A neutral Ag-on-Mg antisite in Mg3Y3AuAgCu in P3 (27-atom cell) was studied in r2SCAN, where its electronic density of states near the Fermi level (within about 0.4 eV) equals 0.746 states/eV per atom.
Within r2SCAN, a neutral Sr vacancy in SrTe2 in I4/mcm (48-atom cell, Te-rich) is found to have a ΔEf of 0.75 eV.
Within PBEsol, tetragonal Al₄P₂BiAs in I-4 is found to have a V/N of 23.4 A^3/atom.
Within SG4, neutral H at an interstitial site in hexagonal Sc₃RhPd₂Ga₃ in P-62m (27-atom cell, from the pure elements) (remark: doubtful: it includes the strain energy of another functional's geometry) is found to have a ΔEf of -0.11 eV.